Computed values

(cyclopentadienyl)tris(dimethylamido)hafnium adsorbed on a full inhibitor layer of butylphosphonic acid (bound by BuPO3H2 + OH* → PC4H10O3* + H2O; 3.4 per nm²) on amorphous SiO$_{2}$ with 4.1×10¹⁴ OH/cm² (cell footprint 1.45 nm²) was studied in transition-state theory on rev-vdW-DF2//r2SCAN+rVV10 (remark: not checked against measurements; one patch of a glass that a learned potential made; the slab has a lower form; with estimated vibrations), where its log10 k$_{des}$ (k$_{des}$ in s⁻¹) for desorption of the intact molecule at 150 °C equals 12.9.

H2 adsorbed on Ru(0001), with a full layer of H in fcc hollows (1.01 nm² cell) was studied in transition-state theory on rev-vdW-DF2//r2SCAN+rVV10 (remark: not checked against measurements), where its log10 k$_{des}$ (k$_{des}$ in s⁻¹) for desorption of the intact molecule at 150 °C equals 11.7, its log10 k$_{des}$ (k$_{des}$ in s⁻¹) for desorption of the intact molecule at 250 °C equals 11.7, its log10 k$_{des}$ (k$_{des}$ in s⁻¹) for desorption of the intact molecule at 350 °C equals 11.6 and its log10 k$_{des}$ (k$_{des}$ in s⁻¹) for desorption of the intact molecule at 450 °C equals 11.5.

Tetrakis(dimethylamido)hafnium adsorbed on a full inhibitor layer of acetic acid (bound by AcOH → C2H3O2* + ½ H2; 7.4 per nm²) on clean (110) facet of W (cell footprint 1.48 nm²) was studied in transition-state theory on optB88-vdW//r2SCAN+rVV10 (remark: not checked against measurements; with estimated vibrations), where its log10 k$_{des}$ (k$_{des}$ in s⁻¹) for desorption of the intact molecule at 150 °C equals 11.2 and its log10 k$_{des}$ (k$_{des}$ in s⁻¹) for desorption of the intact molecule at 250 °C equals 12.7.